## atomic F adsorbed on bare bixbyite In2O3(111), 0.56 adsorbates per nm²
r2SCAN+rVV10 results
shortest bond from adsorbate F to surface In: 2.22 Å